DFT results

Ge<sub>3</sub>N<sub>8</sub>Zr<sub>3</sub> (R-3m); GGA-PBE; E<sub>f</sub>: -0.54 eV/atom
SnSeTe, sheet, on the lattice of MoSeTe; GGA-PBEsol; avg. NN distance r<sub>NN</sub>: 2.951 Å; thickness t measured between outermost atomic centres: 5.002 Å; average nearest-neighbor distance at the 6-coordinate Sn site: 3.057 Å
ordered Hg<sub>0.25</sub>Cd<sub>0.75</sub>S<sub>0.5</sub>Se<sub>0.5</sub> (P3m1); GGA-PBEsol; ρ<sub>calc</sub>: 5.914 g cm⁻³; avg. NN distance r<sub>NN</sub>: 2.571 Å; lattice constant a: 4.226 Å; c: 13.79 Å; average nearest-neighbor distance at the 4-coordinate Cd site: 2.596 Å
ZnO (F-43m); GGA-PBEsol; ρ<sub>calc</sub>: 5.704 g cm⁻³; avg. NN distance r<sub>NN</sub>: 1.974 Å; lattice constant a: 4.559 Å; average nearest-neighbor distance at the 4-coordinate Zn site: 1.974 Å; vs experiment: a = 4.463 Å (zinc blende); ZnO (zincite, P63mc): density = 5.61 g/cm³